First-principles data

Task: estimate the optB86b-vdW result for bilayer WS₂ (0° twist, sliding from AbA BcB to AbA CaC) (at +1% biaxial strain, sites lettered from the bottom, anions in capitals) (remark: not checked against measurements; this method probably binds layers somewhat too strongly).
Answer: interlayer cohesive energy 24.60 meV/Å², E_barrier for interlayer sliding 15.16 meV per unit cell and interlayer slip barrier per unit interface area 1.709 meV/Å²

Task: estimate the r2SCAN+rVV10 result for a H-MoTe₂ monolayer on a polar monolayer of CuGaP₂Se₆ (√3×√3 on 1×1 cells, rotated by 30°, the polar layer strained to fit, the polar layer's dipole towards H-MoTe2, which lies on its side with the Cu) (remark: not checked against measurements; the polarity is only the starting one, as the polar layer doesn't keep both).
Answer: interlayer cohesive energy 20.13 meV/Å², interlayer separation measured between the facing planes of atoms 3.450 Å, electrostatic potential step ΔV (upper minus lower vacuum) -0.070 V and electron transfer from the polar layer to H-MoTe2 1.30 ×10¹² cm⁻²

Task: estimate the optB86b-vdW result for a bilayer of GaSe-type Ga2SSe (Se-Ga-Ga-S from the bottom) on GaS sliding from AbbA BccB to AbbA CaaC stacking (sites lettered from the bottom, anions in capitals, strained to a common lattice) (remark: not checked against measurements; sensitive to the choice of valence shells).
Answer: interlayer binding energy (in AbbA CaaC stacking) 19.12 meV/Å², sliding barrier (out of AbbA CaaC stacking) 14.54 meV per unit cell, sliding barrier per area (out of AbbA CaaC stacking) 1.270 meV/Å², sliding barrier (out of AbbA BccB stacking) 11.49 meV per unit cell and peak interlayer shear stress (out of AbbA CaaC stacking) 295 MPa

Q: What does rev-vdW-DF2 give for a SnSSe (S-Sn-Se from the bottom) on SnSe₂ bilayer as its top layer slides from the AbC AcB into the AbC BaC stacking (sites lettered from the bottom, anions in capitals, strained to a common lattice) (remark: not checked against measurements; sensitive to the choice of valence shells)?
A: The interlayer binding energy per area in AbC BaC stacking is 18.21 meV/Å², the energy barrier to interlayer sliding away from AbC BaC stacking is 26.83 meV per unit cell, the areal sliding energy barrier out of AbC BaC stacking is 2.150 meV/Å², the energy barrier to interlayer sliding away from AbC AcB stacking is 20.52 meV per unit cell and the peak sliding shear stress from the AbC BaC stacking configuration is 493 MPa.

Q: What does rev-vdW-DF2 give for a single sheet of InS in the GaSe structure type on a polar single sheet of Ga₂Se₃ in the α-In₂Se₃ structure type (1×1 on 1×1 cells, the polar layer strained to fit, the polar layer's dipole away from GaSe-type InS, which lies on its sixfold side) (remark: not checked against measurements; sensitive to the choice of valence shells)?
A: The interlayer cohesive energy is 16.90 meV/Å² and the interlayer separation measured between the facing planes of atoms is 2.940 Å.

Q: What does optB86b-vdW give for WSe₂, 5 layers, stacking sequence AbA/BcB/CaC/AbA/BaB (sites lettered from the bottom, anions in capitals) (remark: not checked against measurements; sensitive to the choice of valence shells)?
A: The E_b per interface is 24.99 meV/Å².

Task: estimate the DFT (LDA) result for a 3-layer stack of α-In2Se3-type In2S3 (fourfold side down) in AbBcA BcCaB CaAbC stacking (sites lettered from the bottom, anions in capitals) (remark: not checked against measurements; rough, as the gap is nearly or fully closed; the LDA lacks long-range dispersion).
Answer: E_b per interface 11.41 meV/Å²

Q: What does optB86b-vdW give for a 5-layer stack of BN in Ab Bc Ca Ac Ca stacking (sites lettered from the bottom, anions in capitals) (remark: not checked against measurements; this method probably binds layers somewhat too strongly)?
A: The E_b per interface is 25.44 meV/Å².

Q: What does optB86b-vdW give for a vertical stack of monolayer SnS₂ (top) and polar monolayer CuGaP₂Se₆ (bottom) (√3×√3 on 1×1 cells, rotated by 30°, the polar layer strained to fit, the polar layer's dipole towards SnS2, which lies on its side with the Cu) (remark: not checked against measurements; sensitive to the choice of valence shells)?
A: The interlayer cohesive energy is 21.65 meV/Å² and the interlayer separation measured between the facing planes of atoms is 3.070 Å.